## HfFeIr (Imma)
r²SCAN results
magnetization M: 0.9 μB per atom

## Zr$_5$Fe$_4$Co intermetallic (P4/mmm)
r²SCAN results
magnetization M: 0.0 μB per atom

## Ba$_2$MnNbO$_6$ (barium manganese niobium oxide) (C2/c)
r2SCAN+U results
magnetization M: 0.0 μB per atom

## Zr$_4$FeRh intermetallic (P4/mcc)
r²SCAN results
magnetization M: 0.0 μB per atom

## RbCaRu2O8 (P-3m1)
r²SCAN results
magnetization M: 0.2 μB per atom

## V$_2$Ru$_5$Ge (vanadium ruthenium germanide) (Pbam)
r²SCAN results
magnetization M: 0.0 μB per atom

## Sr2Zr2Sb2OF2 (I4/mmm)
r²SCAN results
magnetization M: 0.0 μB per atom

## Ti2CrAg (P4/mmm)
r²SCAN results
magnetization M: 0.2 μB per atom

## monoclinic Tl2UCl5F (Cm)
r2SCAN+rVV10 results
magnetization M: 0.2 μB per atom

## U$_2$Cu$_4$As$_5$ (uranium copper arsenide) (I4/mmm)
r²SCAN results
magnetization M: 0.0 μB per atom

## Ti3VNi2 (Pmma)
r²SCAN results
magnetization M: 0.0 μB per atom

## Nb$_3$Fe$_8$Ir intermetallic (R3m)
r²SCAN results
magnetization M: 1.5 μB per atom